When LiAgCuMg4In2AlS10 in #1 is calculated with r2SCAN's bands and phonons, by Fröhlich's formula, the Fröhlich α (electron or hole, whichever is larger) with r2SCAN phonons is 3.2.

When Mg2AlGe2P5 in #20 is calculated with r2SCAN's bands and phonons, by Fröhlich's formula, the Fröhlich α (electron or hole, whichever is larger) with r2SCAN phonons is 0.4.

We ran r2SCAN's bands and phonons, by Fröhlich's formula on magnesium tetraboride in #62 and found that its Fröhlich α (electron or hole, whichever is larger) with r2SCAN phonons is 0.7.

We ran r2SCAN's bands and phonons, by Fröhlich's formula on full-Heusler Fe2TaAl in Fm-3m and found that its Fröhlich α (electron or hole, whichever is larger) with r2SCAN phonons is 0.3.

We ran r2SCAN's bands and phonons, by Fröhlich's formula on AgScS2 in #156 and found that its Fröhlich α (electron or hole, whichever is larger) with r2SCAN phonons is 1.6.